First-principles data

PET-OMat-S (machine-learned potential) gives the TaAl(010) surface (space group Cmmm) (thickness t = 19.0 Å) a surface energy per unit area of 1.9 J m-2.
WC gives the wolframite-type ScTaO4(010) surface (thickness t = 11.3 Å) (remark: doubtful: it includes the strain energy of another functional's geometry) a surface energy per unit area of 1.0 J m-2.